{"compound": "Ag₂CdGeS₃Te", "space_group": "Pc, No. 7", "method": "HSE", "formation energy [eV atom⁻¹]": -0.37}
{"compound": "SrB₂PbSe₆", "space_group": "R3̄, No. 148", "method": "LDA", "remark": "doubtful: it includes the strain energy of another functional's geometry", "formation energy [eV atom⁻¹]": -0.34}
{"compound": "Sc4TeSe5", "space_group": "C2", "method": "MACE-MPA-0 (machine-learned potential)", "formation energy [eV atom⁻¹]": -1.58}
{"compound": "RhIn", "space_group": "C2/m, No. 12", "method": "LDA", "remark": "doubtful: it includes the strain energy of another functional's geometry", "formation energy [eV atom⁻¹]": -0.32}